DFT results

At the r2SCAN+rVV10 level, BaCu2SeS in I4mm shows a density of 6.25 g/cm³, an energy above competing phases of 29 meV/atom and a cohesive energy of 4.34 eV/atom.